Computed values

Compound; Symmetry; System; Theory; Typical dNN(Ti–Ti) [angstrom]; Typical distance d(Ti–Cu) to the closest Cu atom [angstrom]; Typical dNN(Cu–Cu) [angstrom]
copper (Cu); Fm-3m; randomly distributed substitutional Ti on Cu sites, concentration of 2.9 per 100 host sites; GGA-PBEsol; 3.96; 2.54; 2.50